Compound; Symmetry; Case; Method; Remark; Result
monoclinic niobium(V) oxide; No. 5; -; HSE06 hybrid DFT; -; lattice thermal conductivity along the most conductive direction at room temperature from the Boltzmann transport equation with HSE06 4.22 W m-1 K-1
Ca2SnO4; Pmc21; -; HSE06 hybrid DFT; -; lattice thermal conductivity along the most conductive direction at room temperature from the Boltzmann transport equation with HSE06 7.24 W m-1 K-1
zinc-blende Ge0.5Si0.5; -; temperature: 300; HSE06 hybrid DFT; -; "lattice thermal conductivity along the most conductive direction at room temperature from the Boltzmann transport equation with HSE06 135.99 W m-1 K-1; direction-averaged LTC in the isotopically pure limit at room temperature (phonon BTE at the HSE06 level) 203.80 W m-1 K-1; 4ph share of the total scattering rate of heat-carrying phonons at room temperature (HSE06 phonon BTE) 11.0 %; phonon MFP at 50% of cumulative κL at room temperature from the HSE06 Boltzmann transport equation 895.7 nm; a-axis lattice thermal conductivity at room temperature (BTE, HSE06) 135.99 W m-1 K-1; κ_lat along the b axis at room temperature from the phonon Boltzmann equation in HSE06 135.99 W m-1 K-1"
rhombohedral NaTa3Ir3CuSnGeSb2; No. 160; -; HSE06 hybrid DFT; -; lattice thermal conductivity along the most conductive direction at room temperature from the Boltzmann transport equation with HSE06 10.50 W m-1 K-1
orthorhombic AlV3O6F2; No. 25; temperature: 300; HSE06 hybrid DFT; without scattering by spins; "lattice thermal conductivity along the most conductive direction at room temperature from the Boltzmann transport equation with HSE06 33.91 W m-1 K-1; direction-averaged LTC in the isotopically pure limit at room temperature (phonon BTE at the HSE06 level) 20.46 W m-1 K-1; a-axis lattice thermal conductivity at room temperature (BTE, HSE06) 22.18 W m-1 K-1; κ_lat along the b axis at room temperature from the phonon Boltzmann equation in HSE06 33.91 W m-1 K-1; κL along c at room temperature (HSE06, phonon BTE) 5.24 W m-1 K-1"
tetragonal Zn3Al2Ge3P8; No. 81; temperature: 300; HSE06 hybrid DFT; -; "lattice thermal conductivity along the most conductive direction at room temperature from the Boltzmann transport equation with HSE06 30.18 W m-1 K-1; direction-averaged LTC in the isotopically pure limit at room temperature (phonon BTE at the HSE06 level) 30.44 W m-1 K-1; 4ph share of the total scattering rate of heat-carrying phonons at room temperature (HSE06 phonon BTE) 6.2 %; phonon MFP at 50% of cumulative κL at room temperature from the HSE06 Boltzmann transport equation 442.9 nm; a-axis lattice thermal conductivity at room temperature (BTE, HSE06) 30.18 W m-1 K-1; κ_lat along the b axis at room temperature from the phonon Boltzmann equation in HSE06 30.18 W m-1 K-1"
tetragonal ThZnSbN; No. 129; temperature: 300; HSE06 hybrid DFT; k-mesh untested; "lattice thermal conductivity along the most conductive direction at room temperature from the Boltzmann transport equation with HSE06 6.14 W m-1 K-1; direction-averaged LTC in the isotopically pure limit at room temperature (phonon BTE at the HSE06 level) 4.63 W m-1 K-1; a-axis lattice thermal conductivity at room temperature (BTE, HSE06) 6.14 W m-1 K-1; κ_lat along the b axis at room temperature from the phonon Boltzmann equation in HSE06 6.14 W m-1 K-1; κL along c at room temperature (HSE06, phonon BTE) 1.56 W m-1 K-1"
triclinic CsIn(TeO3)BrCl; No. 2; temperature: 300; HSE06 hybrid DFT; -; "lattice thermal conductivity along the most conductive direction at room temperature from the Boltzmann transport equation with HSE06 0.70 W m-1 K-1; direction-averaged LTC in the isotopically pure limit at room temperature (phonon BTE at the HSE06 level) 0.48 W m-1 K-1; 4ph share of the total scattering rate of heat-carrying phonons at room temperature (HSE06 phonon BTE) 16.1 %; phonon MFP at 50% of cumulative κL at room temperature from the HSE06 Boltzmann transport equation 8.3 nm; a-axis lattice thermal conductivity at room temperature (BTE, HSE06) 0.42 W m-1 K-1; κ_lat along the b axis at room temperature from the phonon Boltzmann equation in HSE06 0.68 W m-1 K-1"
nickel orthosilicate spinel; -; temperature: 300; HSE06 hybrid DFT; without scattering by spins; "lattice thermal conductivity along the most conductive direction at room temperature from the Boltzmann transport equation with HSE06 25.95 W m-1 K-1; direction-averaged LTC in the isotopically pure limit at room temperature (phonon BTE at the HSE06 level) 26.59 W m-1 K-1; a-axis lattice thermal conductivity at room temperature (BTE, HSE06) 25.95 W m-1 K-1; κ_lat along the b axis at room temperature from the phonon Boltzmann equation in HSE06 25.95 W m-1 K-1; κL along c at room temperature (HSE06, phonon BTE) 25.95 W m-1 K-1"
GaGe8As; R3m; temperature: 300; HSE06 hybrid DFT; -; "lattice thermal conductivity along the most conductive direction at room temperature from the Boltzmann transport equation with HSE06 46.10 W m-1 K-1; direction-averaged LTC in the isotopically pure limit at room temperature (phonon BTE at the HSE06 level) 47.31 W m-1 K-1; 4ph share of the total scattering rate of heat-carrying phonons at room temperature (HSE06 phonon BTE) 8.2 %; phonon MFP at 50% of cumulative κL at room temperature from the HSE06 Boltzmann transport equation 239.9 nm; a-axis lattice thermal conductivity at room temperature (BTE, HSE06) 46.10 W m-1 K-1; κ_lat along the b axis at room temperature from the phonon Boltzmann equation in HSE06 46.10 W m-1 K-1"
ZnBeTe2; R3m; temperature: 300; HSE06 hybrid DFT; -; "lattice thermal conductivity along the most conductive direction at room temperature from the Boltzmann transport equation with HSE06 22.66 W m-1 K-1; direction-averaged LTC in the isotopically pure limit at room temperature (phonon BTE at the HSE06 level) 23.27 W m-1 K-1; 4ph share of the total scattering rate of heat-carrying phonons at room temperature (HSE06 phonon BTE) 11.3 %; phonon MFP at 50% of cumulative κL at room temperature from the HSE06 Boltzmann transport equation 206.1 nm; a-axis lattice thermal conductivity at room temperature (BTE, HSE06) 22.66 W m-1 K-1; κ_lat along the b axis at room temperature from the phonon Boltzmann equation in HSE06 22.66 W m-1 K-1"
stannite-type silver zinc tin sulfide; -; -; HSE06 hybrid DFT; -; lattice thermal conductivity along the most conductive direction at room temperature from the Boltzmann transport equation with HSE06 2.30 W m-1 K-1